{"formula": "a-InGaZnO4 (cooling rate 270 K/ps)", "case": "O atom (bonded to 2 In and 2 Zn; to 2 In and 1 Zn without the defect; 3.38 Å from the defect) at an O vacancy (charge +2; the missing O was bonded to 1 In, 1 Ga and 2 Zn; nearest metals Ga at 2.2 Å, In at 2.4 Å, Zn at 2.7 Å, Zn at 2.9 Å and Ga at 3.3 Å)", "xc": "HSE06 on r2SCAN geometries", "remark": "such values missed their lab check; a learned potential made the glass", "quadrupole coupling C_Q of ¹⁷O [MHz]": 3.41}